Computed values

DFT (r2SCAN) run on HgAcO6I (space group P312, #149), (0001)-plane biaxial strain: -1.5% finished: E_strained − E_unstrained = 4.734 meV/atom, average in-plane normal stress (+ tensile, − compressive) = -3.222 GPa
DFT (PBEsol) run on MgZr2Rh (space group P4mm), at 3 GPa finished: lowest optical-branch frequency at the BZ center (negative for an imaginary mode) = 132.8 1/cm